bare TiN(100) surface, N atom (in C9H17HfN2; bonded to 2 C and Hf, and to Ti of the surface; one of 2 alike) of the adsorbed product of the step HfCp(NMe2)3 → Hf(C5H5)(NMe2)2* + NMe2*, areal coverage of 0.86 per square nanometer
functional: RPBE ΔSCF on r²SCAN+rVV10 geometries
remark: its lab check passed, but had no case like this; the program warned about the relaxation's electronic state; the product may have lower forms; the hole is probably overscreened in this small cell
binding energy Eb of the nitrogen 1s level with respect to the Fermi energy after calibration to one experimental line: 399.18 eV
ΔEB(N 1s) relative to the substrate line: 1.96 eV

bare AlN(10-10) surface, surface N atom (bonded to 3 Al, and to Ti of the adsorbate; level with the adsorbate-free surface's top heavy atom; one of 2 alike) beside intact adsorbed TiCl4, areal coverage of 1.08 per square nanometer
functional: HSE06 ΔSCF on r²SCAN+rVV10 geometries
remark: its lab check passed, but had no case like this; partly dissociated, with a bond stretched by over 18%
N 1s BE (vs. E_vac of the adsorbate-free surface, one-point calibration to experiment): 401.60 eV
ΔEB(N 1s) relative to the substrate line: 0.48 eV